{"formula": "m-HfO2", "case": "(Mg_Hf + Sr_Hf) complex", "xc": "DFT-HSE06", "remark": "the host may rearrange around Mg_Hf–Sr_Hf(0); the host may rearrange around Sr_Hf(0)", "binding energy (positive if they attract) (Mg_Hf(0) + Sr_Hf(0) → Mg_Hf–Sr_Hf(0)) [eV]": 1.31}
{"formula": "β-Si3N4", "case": "(Mg_Si + O_N) complex", "xc": "DFT-HSE06", "binding energy (positive if they attract) (Mg_Si(0) + O_N(+1) → Mg_Si–O_N(+1)) [eV]": 1.24, "binding energy (positive if they attract) (Mg_Si(-1) + O_N(+1) → Mg_Si–O_N(0)) [eV]": 1.75, "binding energy (positive if they attract) (Mg_Si(-2) + O_N(+1) → Mg_Si–O_N(-1)) [eV]": 2.61}
{"formula": "ordered Hf0.5Zr0.5O2", "sg": "No. 7", "case": "(Sr_Hf + v_O) complex, ordered mixed crystal", "xc": "DFT-HSE06", "binding energy (positive if they attract) (Sr_Hf(-2) + v_O(+2) → Sr_Hf–v_O(0)) [eV]": 1.78, "binding energy (positive if they attract) (Sr_Hf(-2) + v_O(+1) → Sr_Hf–v_O(-1)) [eV]": 1.29, "binding energy (positive if they attract) (Sr_Hf(-2) + v_O(0) → Sr_Hf–v_O(-2)) [eV]": 0.36, "binding energy (positive if they attract) (Sr_Hf(-2) + v_O(-2) → Sr_Hf–v_O(-4)) [eV]": -0.01}
{"formula": "hexagonal La2O3", "sg": "No. 164", "case": "(Al_La + v_La) complex", "xc": "DFT-HSE06", "remark": "the host may rearrange around Al_La–v_La(0); Al_La–v_La can rearrange into a lower defect; the host may rearrange around v_La(0)", "binding energy (positive if they attract) (Fermi level at the host's own trapped hole's level) [eV]": 0.06, "binding energy (positive if they attract) (between neutral defects) [eV]": 0.49}
{"formula": "zinc-blende GaAs", "case": "(Sn_Ga + H_i) complex", "xc": "DFT-HSE06", "binding energy (positive if they attract) (Fermi level at the valence band's top) [eV]": -0.36, "binding energy (positive if they attract) (Fermi level at mid-gap) [eV]": 0.11, "binding energy (positive if they attract) (Fermi level at the conduction band's bottom) [eV]": 0.58, "binding energy (positive if they attract) (between neutral defects) [eV]": 1.46}
{"formula": "quartz (SiO2)", "sg": "No. 154", "case": "(Mg_Si + S_O) complex", "xc": "DFT-HSE06", "remark": "the host may rearrange around Mg_Si(+1); a lower state of Mg_Si(+1) may be missing", "binding energy (positive if they attract) (Mg_Si(+1) + S_O(+1) → Mg_Si–S_O(+2)) [eV]": 6.50}
{"formula": "sinoite (Si2N2O)", "case": "(P_Si + P_Si) complex", "xc": "DFT-HSE06", "binding energy (positive if they attract) (P_Si(+1) + P_Si(+1) → P_Si–P_Si(+2)) [eV]": -0.86, "binding energy (positive if they attract) (P_Si(-1) + P_Si(+1) → P_Si–P_Si(0)) [eV]": 1.89, "binding energy (positive if they attract) (P_Si(-1) + P_Si(-1) → P_Si–P_Si(-2)) [eV]": 0.28}
{"formula": "bixbyite In2O3", "case": "(Mg_In + Mg_In) complex", "xc": "PBE0", "remark": "the host may rearrange around Mg_In–Mg_In(+1); the host may rearrange around Mg_In(+1)", "binding energy (positive if they attract) (Mg_In(0) + Mg_In(+1) → Mg_In–Mg_In(+1)) [eV]": 1.49}
{"formula": "m-ZrO2", "case": "(Ca_Zr + Ge_Zr) complex", "xc": "DFT-HSE06", "binding energy (positive if they attract) (Fermi level at mid-gap) [eV]": 0.43, "binding energy (positive if they attract) (Fermi level at the conduction band's bottom) [eV]": -0.45}
{"formula": "beta-Ga2O3", "sg": "No. 12", "case": "(Ca_Ga + v_Ga) complex", "xc": "DFT-HSE06", "remark": "Ca_Ga–v_Ga can rearrange into a lower defect; v_Ga can rearrange into a lower defect", "binding energy (positive if they attract) (Ca_Ga(-1) + v_Ga(0) → Ca_Ga–v_Ga(-1)) [eV]": 1.28}
{"formula": "anatase (TiO2)", "case": "(F_O + v_Ti) complex", "xc": "DFT-HSE06", "binding energy (positive if they attract) (Fermi level at the conduction band's bottom) [eV]": 0.77}
{"formula": "wurtzite ZnO", "sg": "P63mc", "case": "Na on Zn's site next to S on O's site", "xc": "DFT-HSE06", "remark": "a level of Na_Zn may be missing; the host may rearrange around S_O(+2)", "binding energy (positive if they attract) (Na_Zn(-1) + S_O(+2) + 2 h⁺ → Na_Zn–S_O(+3)) [eV]": 3.12, "binding energy (positive if they attract) (Na_Zn(-1) + S_O(+2) → Na_Zn–S_O(+1)) [eV]": 1.52}
{"formula": "2H-WSe2", "sg": "No. 194", "case": "(Nb_W + P_Se) complex", "xc": "DFT-r2SCAN", "binding energy (positive if they attract) (Nb_W(-1) + P_Se(0) → Nb_W–P_Se(-1)) [eV]": -0.20, "binding energy (positive if they attract) (Nb_W(-1) + P_Se(-1) → Nb_W–P_Se(-2)) [eV]": -0.63}
{"formula": "4H-SiC", "sg": "P63mc", "case": "As on Si's site next to Be on Si's site", "xc": "DFT-r2SCAN", "binding energy (positive if they attract) (As_Si(+1) + Be_Si(-1) → As_Si–Be_Si(0)) [eV]": 0.56, "binding energy (positive if they attract) (As_Si(+1) + Be_Si(-2) → As_Si–Be_Si(-1)) [eV]": 0.97}
{"formula": "corundum (Al2O3)", "case": "(C_Al + Si_Al) complex", "xc": "DFT-r2SCAN", "remark": "the host may rearrange around C_Al(-2)", "binding energy (positive if they attract) (C_Al(-2) + Si_Al(+1) → C_Al–Si_Al(-1)) [eV]": 1.64}
{"formula": "InGaZnO4", "sg": "No. 10", "case": "(N_O + v_Zn) complex, ordered mixed crystal", "xc": "DFT-HSE06", "remark": "N_O–v_Zn can rearrange into a lower defect", "binding energy (positive if they attract) (N_O(0) + v_Zn(-2) → N_O–v_Zn(-2)) [eV]": 0.14}
{"formula": "2H-AlN", "case": "(Ge_Al + v_N) complex", "xc": "DFT-r2SCAN", "remark": "a lower state of Ge_Al–v_N(-3) may be missing", "binding energy (positive if they attract) (Ge_Al(-1) + v_N(-2) → Ge_Al–v_N(-3)) [eV]": 3.32}
{"formula": "C", "sg": "No. 227", "case": "(Sn_C + Sn_C) complex", "xc": "DFT-HSE06", "remark": "Sn_C–Sn_C(+1) may not be converged", "binding energy (positive if they attract) (Sn_C(0) + Sn_C(0) + h⁺ → Sn_C–Sn_C(+1)) [eV]": -2.45}
{"formula": "C-type Sc2O3", "case": "(N_O + H_i) complex", "xc": "DFT-HSE06", "binding energy (positive if they attract) (Fermi level at mid-gap) [eV]": 1.56, "binding energy (positive if they attract) (Fermi level at the conduction band's bottom) [eV]": -0.19, "binding energy (positive if they attract) (between neutral defects) [eV]": 4.77}